crystal, case, functional, remark, result
amorphous SiO2 with an areal OH density of 4.1 groups/nm², "reaction O-H* + AlCl3 → O-AlCl2* + HCl (first ligand exchange), surface cell area 1.45 nm²", r²SCAN+rVV10, one patch of a glass that a learned potential made, QTAIM (Bader) charge of the reacting Al atom at the transition state 2.53 e; QTAIM (Bader) charge of the reacting Cl atom at the transition state -0.63 e
SiF2N(CH3)2 adsorbed on Si-terminated MnP-type RhSi(011) (axes b < a < c), -, RPBE//rev-vdW-DF2, the same calculation in rev-vdW-DF2 missed its lab check, "E_f vs. CH4(g), NH3(g), SiH4(g), HF(g) and H2(g) -1.28 eV"